With DFT (PBEsol), we obtain for Si$_{9}$C (space group Cm) (cell parameters taken from Ge$_{9}$C) an average nearest-neighbour interatomic distance of 2.262 Å and an average distance from the Si site to the atoms in its nearest-neighbour shell of 2.387 Å.
With DFT (LDA), we obtain for PdFe$_{3}$ (space group R$\bar{3}$m) a D$_{calc}$ of 9.510 g/cm3, an average nearest-neighbour interatomic distance of 2.489 Å, a lattice parameter along the a axis of 8.121 Å, a unit cell dimension c of 2.512 Å and a mean bond length between the Pd site and its 8 nearest neighbours of 2.495 Å.